Computed values

crystal & space group & system & measured & method & remark & work function [eV] \\
\hline
rhombohedral CrTe₂Zn & R3̄m & (112̄0) face, film 7.9 angstroms in thickness & - & DFT-LDA & not the ground state & 4.50 \\
orthorhombic GaNb₂Rh & Pmmm & (110) face, film 11.6 angstroms in thickness & - & GGA-PBEsol & - & 4.74 \\
tetragonal LaNi₂SiSn & I4mm & (100) face, film 8.5 angstroms in thickness & - & DFT-LDA & - & 4.10 \\
orthorhombic ordered PdGe₀.₅Si₀.₅ & Pmn2₁ & (100) face, film 5.2 angstroms in thickness & - & GGA-PBE & - & 4.52 \\
CuO₄Sr₂ & - & thin film exposing the (001) face, thickness: approx. 12 Å, indexing: ordered cell & - & DFT-LDA & - & 4.14 \\
trigonal Pt₂Rh & P3̄m1 & (0001) face, film 13.6 angstroms in thickness & - & WC & - & 5.62 \\
CdI2-type FeBr2 & P-3m1 & sheet, 1 layer & - & DFT-LDA & - & 5.14 \\
Mn2AlB2 MAB phase & Cmmm & (100) surface, 10.1 Å film & - & GGA-PBEsol & - & 4.63 \\
fluorite-type NiSi₂ & - & (111) face, film 9.3 angstroms in thickness & NiSi2 (Fm-3m): work function 5.03 eV & r²SCAN & - & 4.59 \\
Lu2Pd2In & P4/mbm & (100) surface, 7.6 Å film & - & optB88-vdW & - & 3.06 \\
NiAs-type CrSb & P63/mmc & (11-20) surface, 5.9 Å film & - & DFT-LDA & - & 4.50 \\
rhombohedral BiSbTe₃ & R3m & two-dimensional crystal, 2-layer stack & - & LDA+SOC & - & 5.08 \\
TiRuGe & - & (001) film, about 12 Å thick (on the ordered crystal's own axes), with Ta for the outermost Ti & - & DFT-LDA & - & 3.98 \\
rhombohedral Sb & R-3m & (0001) surface, 11.0 Å film & Sb (rhombohedral, R-3m): work function 4.55 eV & GGA-PBEsol & - & 4.46 \\
trigonal AlIn₂P₃ & P3̄m1 & (101̄0) face, film 9.9 angstroms in thickness & - & GGA-PBE & - & 4.35 \\
PdNiGe2 & Pmn21 & (010) surface, 11.2 Å film & - & optB86b-vdW & - & 4.74 \\